According to HSE03, Bi₂Sb₂Se₃Te₃ in #166 (R3̄m ordered phase, 20% dissimilar pairs) has a calculated band gap of 0.30 eV.

At the HSE level, Nb₃Pt₈W in #71 shows a calculated band gap of 0.00 eV.

According to TM, Hf₂Zn₃Zr in #123 (constrained to the ZrTi₂Zn₃ lattice) has a calculated band gap of 0.00 eV.

At the HSE level, ordered Sr₀.₇₅Ca₀.₂₅S in #123 shows a calculated band gap of 3.37 eV.

At the WC level, Ni5AuIn2 in I4/mmm shows a calculated band gap of 0.00 eV.

According to GGA-PBEsol, B₂CrGaO₆ in #148 (120° spin spiral) has a calculated band gap of 2.12 eV.

At the GGA-PBEsol level, N₂NbTi in #123 (+0.8% equibiaxial strain in (001)) shows a calculated band gap of 0.00 eV.

At the r2SCAN+D3(BJ) level, C₉H₅N in #2 shows a calculated band gap of 3.09 eV.

According to HISS, La₂O₇Pd₂ in #227 (constrained to the La₂Ni₂O₇ lattice) has a calculated band gap of 3.11 eV.

At the WC level, GeRu₃ in #225 (constrained to the Fe₃Ge lattice) shows a calculated band gap of 0.00 eV.

According to OFR2, AuAg6 in R-3m has a calculated band gap of 0.00 eV.

According to HSE06+D3(BJ), C₃H₃IN₂O₃ in #11 (3 GPa) has a calculated band gap of 3.47 eV.